Computed values

crystal, space group, case, method, remark, ω_max(Γ) [cm-1]
rhombohedral Ti2YS, R3m, -, SevenNet-l3i5 (machine-learned potential), without LO-TO splitting, 410
rhombohedral CaTiO3, R-3, keeping the CaZrO3 lattice, r2SCAN meta-GGA, without LO-TO splitting, 646
trigonal TiSnS4, P3m1, -3% biaxial (0001) strain at constant perpendicular cell length, r2SCAN+D3(BJ), without LO-TO splitting, 405
trigonal ZrPt2S2Se4, P3m1, +4.5% shear deformation between [11-20] and [1-100], rVV10, without LO-TO splitting, 299
rhombohedral Sc2YAl2N5, R-3m, -, r2SCAN meta-GGA, without LO-TO splitting, 728
tetragonal YAu2Si2, I4/mmm, +6.75% shear deformation between [110] and [001], DFT (PBEsol), without LO-TO splitting, 487
Cd2Pb2SnS5, R3m, -, DFT (PBEsol), without LO-TO splitting, 247
orthorhombic Nb3Ru4Al, Cmmm, -, DFT (PBEsol), without LO-TO splitting, 340
cubic SrSnBr6, Fm-3m, -, DFT (PBEsol), without LO-TO splitting, 198
orthorhombic TiRh5, Cmmm, -, PET-MAD-S 1.6 (machine-learned potential), without LO-TO splitting, 245
RbCaAt3, P63/mmc, on the lattice of CsCaAt3, DFT (PBEsol), without LO-TO splitting, 227
rhombohedral Ga4AlBN6, R3, -, r2SCAN meta-GGA, without LO-TO splitting, 803
CrB-type YGe, -, +3.6% shear deformation between [010] and [100], r2SCAN meta-GGA, without LO-TO splitting, 208
trigonal ordered TiS0.5Se0.5Te, P3m1, -, rVV10, without LO-TO splitting, 320
orthorhombic Sc2AgGa3, Pmm2, external pressure of 4 GPa, DFT (PBEsol), without LO-TO splitting, 266
1T-TaSe2, P-3m1, +0.8% [11-20] uniaxial strain, rev-vdW-DF2, without LO-TO splitting, 258
rhombohedral Y2In2GaN5, R-3m, -, HISS, without LO-TO splitting, 651
trigonal YAlWO6, P312, -, PET-OMAD-S+D3(BJ) (machine-learned potential), without LO-TO splitting, 811
tetragonal Zr4CdGa, I422, -1% [110] uniaxial strain, DFT (PBEsol), without LO-TO splitting, 255
monoclinic Rb2HfCl2I4, C2/m, -, DFT (PBEsol), without LO-TO splitting, 290
orthorhombic VRuRhPt, Pmmm, -, PET-OMat-S (machine-learned potential), without LO-TO splitting, 218
trigonal Bi4P2S3, P-3m1, -, HSE06+D3, without LO-TO splitting, 285
rhombohedral Sr2HgI4, R-3m, -, vdW-DF2, without LO-TO splitting, 145
KTe, Pbam, -, SG4, without LO-TO splitting, 150